Simulation summary

Lu3O4 in P-1 by r²SCAN+rVV10 -> enthalpy of formation -3.7 eV atom⁻¹
lanthanum yttrium rhodium oxide La2YRhO6 in R-3 by DFT-r2SCAN -> enthalpy of formation -3.0 eV atom⁻¹
CaTiVCoCu in Cmcm by DFT-r2SCAN -> enthalpy of formation 0.0 eV atom⁻¹
gadolinium nickel oxide GdNi3O6 in P21/c by r²SCAN+U -> energy of the lowest non-ferromagnetic order relative to the ferromagnetic state 2 meV per magnetic atom
Ba3CaO4 in Amm2, (100) surface by DFT-r2SCAN -> surface formation energy 0.4 J m-2
LaBi2ScO6 in P1 by r²SCAN+rVV10 -> computed electronic band gap 2.7 eV
silver nickel niobium oxide Ag3NiNbO5 in C2/m by r²SCAN+U -> atomic volume 13 Å3/atom
MoB2O6 in P1, compare: mixture by DFT (LDA) -> DFT-LDA atomic volume 11.72 Å3/atom, formation energy in the local density approximation -2.414 eV atom⁻¹